Computed values

* Ni₃Pt₃Al₂ (Fmmm, no. 69): DFT-r2SCAN density of states within about 0.4 eV of the Fermi level 0.523 states/eV per atom, spin polarisation near the Fermi level -49.87 %, shear modulus (Hill average) 108.0 GPa, Young's modulus (Hill average) 278.3 GPa, largest spin moment on one atom 0.590 μB, Poisson's ratio (Hill average) 0.289
* ordered Sn₀.₃₇₅Si₀.₆₂₅ (P4̄m2, no. 115), point defect Si_{Sn}× (site 1 of 2), 32-atom cell, Sn-rich growth conditions: MACE-MPA-0 (machine-learned potential) defect formation energy -0.35 eV
* BaMg₂S₃ (Immm, no. 71), point defect Va_{Mg}×, 30-site supercell: r2SCAN+D3(BJ)-ATM calculated widest gap near the Fermi level 2.231 eV, calculated gap between filled and empty levels 0.000 eV
* ordered AgCl₀.₅Br₀.₅ (Fmm2, no. 42): DFT-r2SCAN volume 31.4 Å³ per atom
* SrCd₂Ge₂ (I4/mmm, no. 139), point defect Ga_{Ge}, site fraction 1/10: DFT-PBEsol substitution energy -0.24 eV
* zircon-type YVO₄, point defect Ir_{V}, Ir doping level: 25%: mBEEF calculated gap between filled and empty levels 0.811 eV
* NiWO₄ (C2/m, no. 12), point defect Sb_{Ni} (site 2 of 2), site fraction 1/4: DFT-PBEsol net spin moment of the cell 5 μB, largest spin moment on one atom 1.419 μB
* AcZn2VN4 (I-42m), (100) surface, 5.3 Å film: BEEF-vdW (remark: doubtful: it includes the strain energy of another functional's geometry) surface energy 1.10 J/m²
* L12 PtCu₃, (111) slab, 10.6 Å thin film: DFT (LDA) density of states within about 0.2 eV of the Fermi level 0.403 states/eV per atom
* YbRu₂Si₂ (I4/mmm, no. 139): DFT-PBEsol (remark: doubtful: the average over energy may be far from the value at the Fermi level itself, and can even change the other way) density of states within about 0.4 eV of the Fermi level 3.154 states/eV per atom
* Sr₅Si₂As (I4/mcm, no. 140), point defect Asᵢ×, 32-site supercell: DFT (LDA) density of states within about 0.4 eV of the Fermi level 0.321 states/eV per atom
* SnPt₄S₁₀ (P1̄, no. 2), point defect Fe_{Pt} (site 2 of 2), site fraction 1/8: N12 (remark: doubtful: it includes the strain energy of another functional's geometry) substitution energy 0.72 eV